| Compound | Space group | Case | Method | Remark | γ_surf [J/m2] |
|---|---|---|---|---|---|
| Sr5CaO6 | C2/m | (010) surface, 16.1 Å film | DFT-PBEsol | - | 1.2 |
| Ca₂Ni₂Ge (100) | C2/c, No. 15 | 8.9 Å thick film | DFT (LDA) | doubtful: it includes the strain energy of another functional's geometry | 1.1 |
| Pb₃CdSeTe₃ (010) | Amm2, No. 38 | 22.0 Å thick film | DFT-PBEsol | doubtful: the cell's symmetry or starting geometry may have kept it from a lower structure | 0.5 |
| Sc₂CoAs (110) | Amm2, No. 38 | 7.8 Å thick film | DFT-r2SCAN | - | 1.2 |
| IrPTe (010) | Pmn2₁, No. 31 | 19.6 Å thick film | DFT-PBEsol | - | 1.4 |
| BaAg₃Sb₂ (100) | C2/m, No. 12 | 7.9 Å thick film | PET-OMAD-S (machine-learned potential) | - | 0.7 |
| LaIrGe | P213 | (001) surface, 9.7 Å film | DFT-HSE06 | doubtful: it includes the strain energy of another functional's geometry | 1.3 |
| Sc2Te3 | Immm | (010) surface, 17.3 Å film | r²SCAN+SOC | doubtful: it includes the strain energy of another functional's geometry | 0.3 |
| Ba₂Pb (001) | Pnma, No. 62 | 15.9 Å thick film | r²SCAN+rVV10 | - | 0.8 |
| AgInBi (001) | Immm, No. 71 | 17.6 Å thick film | vdW-DF3-opt1 | doubtful: it includes the strain energy of another functional's geometry | 0.8 |
| Ag₂TeS₂Se (010) | Cmc2₁, No. 36 | 4.2 Å thick film | MS1 | doubtful: it includes the strain energy of another functional's geometry | 0.1 |
| MnNi5Zn6 | Immm | (001) surface, 16.9 Å film | DFT-r2SCAN | - | 1.8 |
| Sc₅TiIn₆ (001) | Immm, No. 71 | 6.6 Å thick film | DFT-HSE06 | doubtful: it includes the strain energy of another functional's geometry | 1.1 |
| CsBr₃ (010) | Pnma, No. 62 | 6.5 Å thick film | DFT-PBEsol | - | 0.1 |
| HfCoAl₂ (001) | Cmcm, No. 63 | 6.6 Å thick film | HISS | doubtful: it includes the strain energy of another functional's geometry | 2.4 |
| Rh₂NiAl₃ (101) | P4/mmm, No. 123 | 11.2 Å thick film | DFT (LDA) | doubtful: it includes the strain energy of another functional's geometry | 2.8 |
| ZrAu₂Ga (110) | Fm3̄m, No. 225 | 4.6 Å thick film | r²SCAN+rVV10+SOC | doubtful: it includes the strain energy of another functional's geometry | 1.4 |
| Hf5TiN5 | C2/m | (100) surface, 4.7 Å film | optB88-vdW | doubtful: it includes the strain energy of another functional's geometry | 3.3 |
| Ni6Zn8Ga | R-3 | (10-11) surface, 11.1 Å film | SOGGA | doubtful: it includes the strain energy of another functional's geometry | 1.7 |
| Ge₅Si₄C (112̄0) | R3m, No. 160 | 3.8 Å thick film | DFT-r2SCAN | - | 0.8 |
| TaH₂ (111) | Fm3̄m, No. 225 | 15.6 Å thick film | TM | - | 1.3 |
| TiAgZnIn (110) | P4mm, No. 99 | 8.4 Å thick film | DFT-r2SCAN | - | 1.2 |
| NiTi₂O₅ (001) | Cmcm, No. 63 | 14.8 Å thick film | r²SCAN+rVV10 | doubtful: it includes the strain energy of another functional's geometry | 1.6 |
| TiMo₄ (0001) | R3̄m, No. 166 | 9.1 Å thick film | DFT-r2SCAN | - | 2.9 |
| Mg2STe | R3m | (11-20) surface, 10.6 Å film | WC | doubtful: it includes the strain energy of another functional's geometry | 0.4 |
| In₄P₃As (112̄0) | R3m, No. 160 | 6.3 Å thick film | DFT-r2SCAN | - | 0.7 |
| CsAuF6 | R-3m | (11-20) surface, 16.1 Å film | DFT-HSE06 | - | 0.1 |
| MgCuSb (101̄0) | P6₃mc, No. 186 | 15.0 Å thick film | MS0 | doubtful: it includes the strain energy of another functional's geometry | 1.0 |
| Pt₂Pd₇ (112̄0) | P3̄1m, No. 162 | 4.8 Å thick film | EAM (force field) | - | 1.9 |
| TiNbRu₃Al (010) | Amm2, No. 38 | 4.3 Å thick film | rMS-RPBEl | doubtful: it includes the strain energy of another functional's geometry | 2.5 |
| RuCuAl₄ (101) | P4/mmm, No. 123 | 10.0 Å thick film | DFT (LDA) | doubtful: it includes the strain energy of another functional's geometry | 1.4 |
| Ta4Ir | I4/m | (100) surface, 10.7 Å film | PET-MAD-S 1.6 (machine-learned potential) | - | 2.6 |